Simulation summary

La3Cu4Si4 [Immm]
functional: r²SCAN
remark: metallic, and in good metals electrons carry most of the heat
bulk-to-shear modulus ratio: 1.64
vl: 5.38 km s⁻¹
sound velocity vT (shear mode): 3.12 km s⁻¹
vm: 3.46 km s⁻¹
Debye temperature θD: 383 K
minimum lattice thermal conductivity κ_min: 0.89 W/(m·K)